## RbHf2N3 (P-3m1)
DFT-PBEsol results
net magnetic moment μ: 0.0 μ_B/atom

## BaCaMgTe3 (C2/m)
r²SCAN+rVV10 results
net magnetic moment μ: 0.0 μ_B/atom